DFT results

When interstitial O (2.3 Å into the electrode from the electrode's outer plane; nearest its centre are O at 0.0 Å, Ti at 2.1 Å and Ti at 2.2 Å) in a stack of TiN(001)/a-HfO2/TiN(001) stack with 5.2 extra O atoms per nm² is calculated with PBEsol on r2SCAN geometries (remark: atoms' shifts narrowly missed their lab check; one small model of the interface; the stack has a lower, rebuilt form; includes a wider rearrangement of the stack), the Ti 2p ΔBE due to the defect (initial state, single atom, r = 2.1 Å from the defect centre) is 0.07 eV, the defect-induced Ti 2p BE shift without final-state effects (one atom 2.2 Å from the defect center, lower signed value of the 2 site types there) is 0.00 eV, the defect-induced ΔE_B(Ti 2p) (initial state, averaged over 3 atoms 2.2 Å from the defect center, higher of 2 distinct values there) is 0.13 eV, the N 1s ΔBE due to the defect (initial state, single atom, r = 2.7 Å from the defect centre) is 0.60 eV, the Ti 2p ΔBE due to the defect (initial state, single atom, r = 2.8 Å from the defect centre) is -0.39 eV and the defect-induced N 1s BE shift without final-state effects (one atom 2.9 Å from the defect center, lower signed value of the 2 site types there) is -0.07 eV.